Bi1 Sb1 Ti2 Zr2 in I4mm, No. 107 by HSE06 → heat of formation -0.58 eV/atom
Ga1 In1 P1 Sb1 in Pmmm, No. 47 by PBEsol → heat of formation 0.20 eV/atom
Ag1 Ta2 Te4 in P3m1, No. 156 by rev-vdW-DF2 → heat of formation -0.20 eV/atom
Ti5Si in Cmmm by SOGGA11 → heat of formation -0.24 eV/atom